{"compound": "TiCu2", "space_group": "Fd-3m", "system": "Co substituting for Cu, 1 in 16", "method": "r2SCAN meta-GGA", "remark": "doubtful", "electronic density of states near the Fermi level (within about 0.4 eV) [states/eV per atom]": 0.808, "spin polarization around the Fermi energy [%]": 18.84, "total spin moment per cell [μB]": 13.66, "largest atomic spin magnetic moment [μB]": 1.401}